Computed values

According to r²SCAN, the (001) surface plane of tetragonal Cu<sub>2</sub>BiAgF<sub>8</sub> (space group I422) (terminated by a half layer of Cu, with 4 F beneath) has an average surface stress (f<sub>xx</sub> + f<sub>yy</sub>)/2 (positive in tension) of -1.3 N/m.